{"compound": "diamond cubic silicon", "space_group": "Fd-3m", "system": "B_{Si}-Cr_{i}, charge 0, spin 5/2, about C3v symmetry, nucleus: Si with 1 B at 2.16 Å, 3 Si at 2.37 to 2.46 Å and 1 Cr at 2.59 Å, 2.59 Å from the atom with the most spin, mean of 3 alike", "method": "r2SCAN on HSE06 geometries", "integrated spin magnetization in the atom's Voronoi volume [electrons]": 0.071}
{"compound": "4H-silicon carbide", "system": "N_{C}-O_{i}, 4H polytype, charge 0, spin 1/2, on the quasi-cubic site of C, about Cs symmetry, nucleus: C with 4 Si at 1.88 to 1.90 Å, 3.57 Å from the atom with the most spin", "method": "r2SCAN on HSE06 geometries", "remark": "this charge is never the stable one", "integrated spin magnetization in the atom's Voronoi volume [electrons]": 0.004}
{"compound": "α-quartz SiO2", "space_group": "P3221", "system": "P on O's site, charge +1, spin 1, about C1 symmetry, nucleus: P with 2 Si at 2.21 to 2.23 Å, part of the defect and with the most spin", "method": "PBEsol on HSE06 geometries", "remark": "the ground state is unsure", "integrated spin magnetization in the atom's Voronoi volume [electrons]": 1.456}
{"compound": "monoclinic hafnium oxide", "system": "Si_{Hf}-O_{i}, charge -1, spin 1/2, about C1 symmetry, nucleus: Hf with 8 O at 2.06 to 2.37 Å, 2.16 Å from the atom with the most spin", "method": "PBEsol on HSE06 geometries", "remark": "this charge is never the stable one", "integrated spin magnetization in the atom's Voronoi volume [electrons]": -0.007}
{"compound": "β-silicon nitride", "system": "point defect Y_{Si}, charge 0, spin 1/2, about Cs symmetry, nucleus: Si with 4 N at 1.73 to 1.75 Å, 3.32 Å from the atom with the most spin, mean of 4 alike", "method": "HSE06", "integrated spin magnetization in the atom's Voronoi volume [electrons]": 0.000, "p-orbital spin population in the atom's PAW sphere [electrons]": -0.001, "d-orbital spin population in the atom's PAW sphere [electrons]": 0.001}